Computed values

Within PBEsol, Pd2Ge in P4/nmm is found to have a V/N of 15 Å^3/atom.
Within HISS, In2Zr6N in Fm-3m (on the lattice of Ti6In2N) is found to have a N(E) within ~0.2 eV of EF of 0.856 states/eV per atom.
Within PBEsol+U, Ga2ZnS2Te2 in P1 is found to have a calculated band gap Eg of 1.4 eV.
cubic dititanium carbide was studied in optB88-vdW, where its N(E) within ~0.4 eV of EF equals 0.550 states/eV per atom.
PbSi6C2Ge5 in R3m was studied in r2SCAN+rVV10, where its N(E) within ~0.4 eV of EF equals 0.069 states/eV per atom.
HgNaTe in C2/m was studied in r²SCAN, where its average electronic part of the relative permittivity equals 6.868 and its directionally averaged long-wavelength refractive index equals 2.621.
Within PBEsol, CdAu2GeS3Se in Cm (remark: doubtful: the gap is so narrow that the bands may be inverted) is found to have a me* of 0.23 mₑ.
Within PET-OMat-S (machine-learned potential), CdSrC2N4 in R-3m (1 + 1 superlattice) is found to have a G_VRH of 15.40 GPa, a polycrystalline Young's modulus (Hill) of 42.92 GPa, a single-crystal elastic constant C11 of 78.19 GPa, a single-crystal elastic constant C12 of 44.28 GPa, a single-crystal elastic constant C13 of 62.06 GPa and a single-crystal elastic constant C33 of 158.5 GPa.